Computed values

GGA-PBEsol run on Ga3 Hf2 Zr3 (P6_3/mcm) finished: E_form = -0.5 eV/atom
r2SCAN+rVV10 run on Hg2 S8 Si3 (P-4), (100) face finished: E_surf = 0.5 J/m2
r2SCAN+U run on Mo1 Nb1 O5 (Cm) finished: E_form = -2.5 eV/atom
HSE run on B2 Mg2 O12 Te1 Zr2 (C2), temperature: 300 finished: largest eigenvalue of the κl tensor at room temperature (HSE06 + BTE) = 7.36 W/mK, average isotopically pure lattice thermal conductivity at room temperature (BTE, HSE06) = 7.00 W/mK, relative contribution of four-phonon processes to the scattering of heat-carrying modes at room temperature, from the Boltzmann transport equation with HSE06 = 2.4 %, κ-weighted median phonon MFP (HSE06, BTE, 300 K) = 42.9 nm, 300 K lattice thermal conductivity (LTC) along a from the Peierls–Boltzmann equation using HSE06 = 7.33 W/mK, b-axis lattice thermal conductivity at room temperature (HSE06, phonon BTE) = 6.40 W/mK
r²SCAN run on BeZnSn2As4 (I-4) finished: density = 5.35 g cm⁻³, signed distance to the hull of all other phases (positive above) = 5 meV per atom
Boltzmann equation in r2SCAN+rVV10, with Y's mass set to 45 run on As4 Li1 Mg1 Y3 (R3m), temperature: 300, mass of: Y, mass: 45.0 finished: relative coherence contribution to the lattice thermal conductivity at room temperature (BTE, r2SCAN, one element's mass changed) = 1.45 %, four-phonon scattering fraction for heat-carrying modes at room temperature from the Boltzmann transport equation with r2SCAN and an altered atomic mass for one element = 6.8 %, mean free path Λ50 at which the normalized cumulative κ_lat reaches 0.5 (r²SCAN BTE, one element's mass modified, T = 300 K) = 40.9 nm, r2SCAN phonon thermal conductivity in the a direction at room temperature from Boltzmann transport theory with one element's mass artificially altered = 12.59 W/mK, phonon thermal conductivity along the b axis at room temperature from r²SCAN Boltzmann transport calculations with the mass of one atomic species modified = 12.59 W/mK, lattice thermal conductivity along the c axis at room temperature (BTE, r2SCAN, one element's mass modified) = 9.88 W/mK
r²SCAN run on Sc3Ti5N8 (R-3m) finished: E_form = -2.0 eV/atom
r²SCAN run on Be1 Mg3 S4 (R3m) finished: density = 2.52 g cm⁻³, signed distance to the hull of all other phases (positive above) = 115 meV per atom, energy of cohesion = 4.04 eV/atom
HSE run on Li8ZrW6N12 (C2/m) finished: theoretical band gap = 0.0 eV
r2SCAN+rVV10 run on BiGeO4 (P2/c) finished: unscreened plasma frequency along a = 2.50 eV, ωp,b = 2.07 eV, plasma energy along the c direction = 2.22 eV, max. eigenvalue of the ωp tensor = 2.67 eV
r2SCAN, quasi-harmonic to first order run on La1 Sc1 Se3 (Pnma) finished: average linear CTE at room temperature (r2SCAN) = 11.4 10⁻⁶/K, r2SCAN average linear TEC in the range 300–1000 K = 11.8 10⁻⁶/K, thermodynamic Gruneisen parameter γth at room temperature from the r2SCAN meta-GGA = 1.43, isochoric temperature derivative of pressure at room temperature from r2SCAN = 2.18 MPa/K
r²SCAN run on Cs1 F2 Nb1 O2 (Pc), (011) face finished: E_surf = 0.5 J/m2